a shorted capacitor of wurtzite AlN (0001) between Pd(110) electrodes, 8 cation planes thick, fcc Pd strained to fit the film, abrupt single-domain model, at the interface that the polarization points toward by r2SCAN+rVV10 (remark: not checked against measurements) -> areal number density of film Al to electrode Pd contacts 24.0 per nm², minimum d(Al–Pd) across the interface (film Al, electrode Pd) 2.49 Å, avg. contact length, film Al to electrode Pd 2.63 Å